Calculated properties

With ωB97X, we obtain for KGa2F7 [Cmmm] a calculated direct gap Eg,dir of 11.77 eV. With DFT (PBEsol), we obtain for BaNiSn2 [R-3m] a θD^el of 237.9 K. Calculations on ZrTaW2Ge2 [P4mm] with hybrid DFT (HSE06) yield an average volume per atom of 16.9 Å3/atom. With DFT (r2SCAN), we obtain for barium triselenide (BaSe3) [Cmcm] an average electron effective mass of 0.27 mₑ.